{"formula": "fluorinated wurtzite ZnO(10-10), with 11.9 F per nm²", "case": "surface F atom (bonded to 2 Zn; 0.6 Å below the surface's top heavy atom; one of 4 alike)", "xc": "r2SCAN+rVV10", "remark": "the surface is metastable, as it has a lower form", "shortest bond length F-Zn [Å]": 1.92, "longest bond length F-Zn [Å]": 1.95}